| Crystal | Symmetry | Functional | Result |
|---|---|---|---|
| calcium manganese iodide CaMn2I6 | P-31m, trigonal | r²SCAN+U+rVV10 | unsigned on-site spin magnetic moment (Mn, w/ SOC) 4.64 Bohr magnetons |
| CsCmSiS4 | Pnma, orthorhombic | r²SCAN+rVV10 | Cm spin moment magnitude (with SOC) 6.55 Bohr magnetons |
| TlCuIO6 | P312 | DFT-r2SCAN | unsigned on-site spin magnetic moment (Cu, w/ SOC) 0.75 Bohr magnetons; total spin moment (SOC included) 1.14 μB per formula unit |
| palladium rhenium oxide PdRe2O8 | P-3, trigonal | r²SCAN+rVV10 | unsigned on-site spin magnetic moment (Pd, w/ SOC) 1.28 Bohr magnetons; total spin moment (SOC included) 1.99 μB per formula unit |
| gallium uranium bromide GaUBr5 | C2/c, monoclinic | r²SCAN+U | unsigned on-site spin magnetic moment (U, w/ SOC) 1.82 Bohr magnetons; total spin moment (SOC included) 1.88 μB per formula unit |
| intermetallic Hf2ZrTaFe8 | P3m1, trigonal | DFT-r2SCAN | unsigned on-site spin magnetic moment (Hf, w/ SOC) 0.55 Bohr magnetons; unsigned on-site spin magnetic moment (Zr, w/ SOC) 0.56 Bohr magnetons; unsigned on-site spin magnetic moment (Ta, w/ SOC) 0.70 Bohr magnetons; unsigned on-site spin magnetic moment (Fe, w/ SOC) 2.52 Bohr magnetons; total spin moment (SOC included) 15.21 μB per formula unit |
| MoCrPt6 | P4/mmm | DFT-r2SCAN | unsigned on-site spin magnetic moment (Mo, w/ SOC) 0.82 Bohr magnetons; unsigned on-site spin magnetic moment (Cr, w/ SOC) 3.40 Bohr magnetons; total spin moment (SOC included) 4.61 μB per formula unit |
| sodium thallium chromium bromide Na2TlCrBr6 | R3, rhombohedral | r²SCAN+U+rVV10 | unsigned on-site spin magnetic moment (Cr, w/ SOC) 2.94 Bohr magnetons; total spin moment (SOC included) 3.00 μB per formula unit |
| intermetallic Hf5ZrCo6 | Immm, orthorhombic | DFT-r2SCAN | unsigned on-site spin magnetic moment (Hf, w/ SOC) 0.19 Bohr magnetons; unsigned on-site spin magnetic moment (Zr, w/ SOC) 0.20 Bohr magnetons; unsigned on-site spin magnetic moment (Co, w/ SOC) 1.45 Bohr magnetons; total spin moment (SOC included) 5.81 μB per formula unit |
| Ag2Cu2TeO6 | C2/m | DFT-r2SCAN | unsigned on-site spin magnetic moment (Cu, w/ SOC) 0.65 Bohr magnetons |
| lanthanum cobalt platinum arsenide La2CoPt3As4 | P-4m2, tetragonal | DFT-r2SCAN | unsigned on-site spin magnetic moment (Co, w/ SOC) 1.67 Bohr magnetons; total spin moment (SOC included) 1.50 μB per formula unit |
| intermetallic HfMnNiAl5 | I4mm, tetragonal | DFT-r2SCAN | unsigned on-site spin magnetic moment (Mn, w/ SOC) 3.01 Bohr magnetons; unsigned on-site spin magnetic moment (Ni, w/ SOC) 0.20 Bohr magnetons; total spin moment (SOC included) 3.13 μB per formula unit |
| KSrPtO3 | C2/m | DFT-r2SCAN | unsigned on-site spin magnetic moment (Pt, w/ SOC) 0.23 Bohr magnetons; unsigned on-site spin magnetic moment (O, w/ SOC) 0.10 Bohr magnetons |
| potassium plutonium hafnium sulfide K2PuHfS4 | P2/m, monoclinic | DFT-r2SCAN | unsigned on-site spin magnetic moment (Pu, w/ SOC) 4.73 Bohr magnetons |
| NbFeOsGa | F-43m | DFT-r2SCAN | unsigned on-site spin magnetic moment (Fe, w/ SOC) 2.44 Bohr magnetons; unsigned on-site spin magnetic moment (Os, w/ SOC) 0.16 Bohr magnetons |
| intermetallic RhPt5 | P4/mmm, tetragonal | DFT-r2SCAN | unsigned on-site spin magnetic moment (Rh, w/ SOC) 0.79 Bohr magnetons |
| Ce2FePt3Si4 | P-4m2 | DFT-r2SCAN | unsigned on-site spin magnetic moment (Ce, w/ SOC) 0.81 Bohr magnetons; unsigned on-site spin magnetic moment (Fe, w/ SOC) 2.52 Bohr magnetons |
| manganese gold telluride MnAuTe4 | P2/m, monoclinic | r²SCAN+rVV10 | unsigned on-site spin magnetic moment (Mn, w/ SOC) 4.08 Bohr magnetons; total spin moment (SOC included) 4.02 μB per formula unit |
| lanthanum iron platinum germanide La2FePt3Ge4 | P-4m2, tetragonal | DFT-r2SCAN | unsigned on-site spin magnetic moment (Fe, w/ SOC) 2.88 Bohr magnetons |
| In2NpBr6 | P21/c | r²SCAN+U | unsigned on-site spin magnetic moment (Np, w/ SOC) 2.85 Bohr magnetons; total spin moment (SOC included) 2.88 μB per formula unit |
| Cu2U3O8(CO3)2(OH)2·4H2O | P-1, triclinic | r²SCAN+rVV10 | unsigned on-site spin magnetic moment (Cu, w/ SOC) 0.72 Bohr magnetons; total spin moment (SOC included) 1.99 μB per formula unit |
| intermetallic Ta2CoAl3 | P6_3/mmc, hexagonal | DFT-r2SCAN | unsigned on-site spin magnetic moment (Co, w/ SOC) 1.03 Bohr magnetons |
| Ag2PuI6 | R3 | r²SCAN+rVV10 | unsigned on-site spin magnetic moment (Pu, w/ SOC) 4.18 Bohr magnetons; total spin moment (SOC included) 3.94 μB per formula unit |
| lead gadolinium iodide PbGd2I2 | P-3m1, trigonal | r²SCAN+rVV10 | unsigned on-site spin magnetic moment (Gd, w/ SOC) 7.08 Bohr magnetons |
| lithium nickel uranium sulfide LiNiUS3 | P2_1/m, monoclinic | DFT-r2SCAN | unsigned on-site spin magnetic moment (Ni, w/ SOC) 0.76 Bohr magnetons; unsigned on-site spin magnetic moment (U, w/ SOC) 1.74 Bohr magnetons; unsigned on-site spin magnetic moment (S, w/ SOC) 0.09 Bohr magnetons; total spin moment (SOC included) 0.90 μB per formula unit |
| C15H17FeI2N2O3 | P-1, triclinic | r²SCAN+rVV10 | unsigned on-site spin magnetic moment (Fe, w/ SOC) 3.77 Bohr magnetons |
| Ba3BiRu2O9 | P-3m1 | DFT-r2SCAN | unsigned on-site spin magnetic moment (Ru, w/ SOC) 1.35 Bohr magnetons |
| strontium cerium protactinium nitride Sr2CePaN4 | P2/m, monoclinic | DFT-r2SCAN | unsigned on-site spin magnetic moment (Ce, w/ SOC) 0.64 Bohr magnetons; total spin moment (SOC included) 0.85 μB per formula unit |
| PaCm2O6 | Immm, orthorhombic | DFT-r2SCAN | Cm spin moment magnitude (with SOC) 5.94 Bohr magnetons; total spin moment (SOC included) 12.64 μB per formula unit |
| thallium lanthanum protactinium sulfide Tl2La2PaS6 | C2/m, monoclinic | r²SCAN+rVV10 | unsigned on-site spin magnetic moment (Pa, w/ SOC) 0.80 Bohr magnetons; total spin moment (SOC included) 0.93 μB per formula unit |
| lanthanum copper neptunium sulfide La2CuNpS5 | Cmc2_1, orthorhombic | DFT-r2SCAN | unsigned on-site spin magnetic moment (Np, w/ SOC) 3.36 Bohr magnetons; total spin moment (SOC included) 3.79 μB per formula unit |
| intermetallic Cr6RuIr5 | Immm, orthorhombic | DFT-r2SCAN | unsigned on-site spin magnetic moment (Cr, w/ SOC) 2.62 Bohr magnetons |